First-principles data

We ran r2SCAN on CrNiRhPt (Pmmm) (remark: metallic, and in good metals electrons carry most of the heat) and found that its bulk over shear modulus is 1.82, its longitudinal sound speed is 5.36 km/s, its transverse sound speed is 3.02 km/s, its mean sound speed is 3.36 km/s, its Debye temperature is 422 K and its minimum lattice thermal conductivity is 1.1 W/(m K).
When Ag2 Mn2 Ni1 S6 (C2/m, monoclinic) is calculated with r2SCAN, the bulk over shear modulus is 3.18, the longitudinal sound speed is 3.90 km/s, the transverse sound speed is 1.84 km/s, the mean sound speed is 2.07 km/s, the Debye temperature is 227 K and the minimum lattice thermal conductivity is 0.58 W/(m K).
When Al1 Ba2 H7 (C2/c, monoclinic) is calculated with r2SCAN, the bulk over shear modulus is 1.74, the longitudinal sound speed is 4.08 km/s, the transverse sound speed is 2.33 km/s, the mean sound speed is 2.59 km/s, the Debye temperature is 319 K and the minimum lattice thermal conductivity is 0.83 W/(m K).
When La3 Pt1 (Pnma, orthorhombic) is calculated with r2SCAN (remark: metallic, and in good metals electrons carry most of the heat), the bulk over shear modulus is 2.69, the longitudinal sound speed is 2.72 km/s, the transverse sound speed is 1.36 km/s, the mean sound speed is 1.52 km/s, the Debye temperature is 142 K and the minimum lattice thermal conductivity is 0.30 W/(m K).
When Ag1 Cd2 Ga1 S2 Se2 (Cm, monoclinic) is calculated with r2SCAN+rVV10, the bulk over shear modulus is 3.44, the longitudinal sound speed is 3.71 km/s, the transverse sound speed is 1.70 km/s, the mean sound speed is 1.91 km/s, the Debye temperature is 196 K and the minimum lattice thermal conductivity is 0.47 W/(m K).
We ran r2SCAN on Ba1 Sr1 Zn2 (Pmc2$_1$, orthorhombic) (remark: metallic, and in good metals electrons carry most of the heat) and found that its bulk over shear modulus is 2.89, its longitudinal sound speed is 2.77 km/s, its transverse sound speed is 1.35 km/s, its mean sound speed is 1.52 km/s, its Debye temperature is 140 K and its minimum lattice thermal conductivity is 0.29 W/(m K).
We ran r2SCAN on Pd2 Pt2 Ru1 (R$\bar{3}$m, rhombohedral) (remark: metallic, and in good metals electrons carry most of the heat) and found that its bulk over shear modulus is 3.17, its longitudinal sound speed is 4.65 km/s, its transverse sound speed is 2.19 km/s, its mean sound speed is 2.47 km/s, its Debye temperature is 299 K and its minimum lattice thermal conductivity is 0.83 W/(m K).
When Al1 In1 Mg1 S4 (I$\bar{4}$, tetragonal) is calculated with r2SCAN, the bulk over shear modulus is 2.03, the longitudinal sound speed is 4.71 km/s, the transverse sound speed is 2.57 km/s, the mean sound speed is 2.86 km/s, the Debye temperature is 295 K and the minimum lattice thermal conductivity is 0.66 W/(m K).
We ran r2SCAN+rVV10 on Al1 Ba2 Sc1 Se5 (Cmc2$_1$, orthorhombic) and found that its bulk over shear modulus is 1.89, its longitudinal sound speed is 3.87 km/s, its transverse sound speed is 2.15 km/s, its mean sound speed is 2.40 km/s, its Debye temperature is 235 K and its minimum lattice thermal conductivity is 0.49 W/(m K).
We ran r2SCAN on MnRuAs4 (P2/m) (remark: metallic, and in good metals electrons carry most of the heat) and found that its bulk over shear modulus is 1.22, its longitudinal sound speed is 5.31 km/s, its transverse sound speed is 3.33 km/s, its mean sound speed is 3.67 km/s, its Debye temperature is 423 K and its minimum lattice thermal conductivity is 1.0 W/(m K).
We ran r2SCAN+rVV10 on C$_2$H$_5$KN$_3$O$_3$PS$_2$ (P$\bar{1}$, triclinic) and found that its bulk over shear modulus is 1.74, its longitudinal sound speed is 3.79 km/s, its transverse sound speed is 2.16 km/s, its mean sound speed is 2.40 km/s, its Debye temperature is 305 K and its minimum lattice thermal conductivity is 0.82 W/(m K).
We ran r2SCAN+rVV10 on SrLa2Te4 (Cmcm) and found that its bulk over shear modulus is 2.56, its longitudinal sound speed is 3.36 km/s, its transverse sound speed is 1.70 km/s, its mean sound speed is 1.91 km/s, its Debye temperature is 169 K and its minimum lattice thermal conductivity is 0.33 W/(m K).